Ag3Te (space group P63/mmc), (0001) surface, 9.5 Å film; DFT-LDA (remark: doubtful: it includes the strain energy of another functional's geometry); surface energy γ: 0.83 J/m^2
IrAsTe (space group Pmn21), (100) surface, 13.8 Å film; r²SCAN; surface energy γ: 1.40 J/m^2